formula & space group & case & functional & result \\
\hline
CoPt5Ni4 & P4/mmm & - & r2SCAN meta-GGA & density of states within about 0.2 eV of the Fermi level 0.974 states/eV per atom; spin polarisation near the Fermi level -64.72 %; largest spin moment on one atom 2.199 μB \\
rhombohedral Al$_3$Cu$_2$Ag$_3$ & R3m & - & r2SCAN meta-GGA & density of states within about 0.2 eV of the Fermi level 0.269 states/eV per atom \\
tetragonal Nb$_2$Ti$_2$CN$_3$ (110) & P4mm & thickness t = 10.8 Å & GGA-PBEsol & density of states within about 0.2 eV of the Fermi level 0.406 states/eV per atom \\
1T-TiTe$_2$ & P$\bar{3}$m1 & 2D sheet, N = 2 layers & GGA-PBEsol & density of states within about 0.2 eV of the Fermi level 0.467 states/eV per atom \\
tetragonal PtY$_5$Te$_4$ (110) & I4/mmm & thickness t = 6.0 Å & HSE06 hybrid DFT & density of states within about 0.2 eV of the Fermi level 0.692 states/eV per atom \\
tetragonal Ga$_2$NiRhSr & I$\bar{4}$m2 & - & vdW-DF3-opt2 & density of states within about 0.2 eV of the Fermi level 0.403 states/eV per atom \\
tetragonal AlRu$_2$Ta$_3$ (110) & P4/mmm & thickness t = 6.3 Å & HSE06 hybrid DFT & density of states within about 0.2 eV of the Fermi level 0.483 states/eV per atom \\
hexagonal Sc$_2$NS & P6$_3$/mmc & - & optPBE-vdW & density of states within about 0.2 eV of the Fermi level 0.415 states/eV per atom \\
Pd6Ga8Al & R-3 & (10-11) surface, 11.7 Å film & GGA-PBEsol & density of states within about 0.2 eV of the Fermi level 0.331 states/eV per atom \\
Hf$_2$Se & - & (0001) thin film, roughly 12 Å in thickness, outermost Hf sites occupied by Zr & MS1 & density of states within about 0.2 eV of the Fermi level 1.143 states/eV per atom \\
Pd2Ni2AgIn5 & P3m1 & (11-20) surface, 8.8 Å film & r2SCAN meta-GGA & density of states within about 0.2 eV of the Fermi level 0.533 states/eV per atom \\
Sc4Rh2CuZn & R-3m & - & SG4 & density of states within about 0.2 eV of the Fermi level 0.651 states/eV per atom \\
rhombohedral BiLa$_2$S & R$\bar{3}$m & - & GGA-PBEsol & density of states within about 0.2 eV of the Fermi level 0.512 states/eV per atom; mean Fermi velocity 4.348 10⁵ m/s; shear modulus (Hill average) 35.13 GPa; Young's modulus (Hill average) 89.78 GPa; elastic constant C11 111.6 GPa; elastic constant C12 35.91 GPa \\
tetragonal Al$_2$AgV (110) & P4/mmm & thickness t = 3.9 Å & HSE06 hybrid DFT & density of states within about 0.2 eV of the Fermi level 0.154 states/eV per atom \\
hexagonal C40 TiSi$_2$ (11$\bar{2}$0) & - & thickness t = 8.6 Å & HISS & density of states within about 0.2 eV of the Fermi level 0.332 states/eV per atom \\
tetragonal BiU$_2$N$_2$ & I4/mmm & - & r2SCAN meta-GGA & density of states within about 0.2 eV of the Fermi level 1.003 states/eV per atom; spin polarisation near the Fermi level 78.55 %; largest spin moment on one atom 1.388 μB \\